First-principles data

## tetragonal MgMnSi (P4/nmm, no. 129), ε_[001] = +2.4%, uniaxial
PBEsol results
strain energy per atom: 3.579 meV atom⁻¹
uniaxial tensile stress (negative in compression): 3.271 GPa

## tetragonal Ga$_{2}$YZn (P4/nmm, no. 129)
PET-OMAD-S (machine-learned potential) results
enthalpy of formation: -0.4 eV per atom

## YPd5Al4 (P4/mmm), -0.75% uniaxial strain along [100]
r2SCAN+SOC results
mean atomic volume: 15 Å³ per atom

## hexagonal Co$_{3}$Ni (P$\bar{6}$m2, no. 187)
WC results
mean atomic volume: 11 Å³ per atom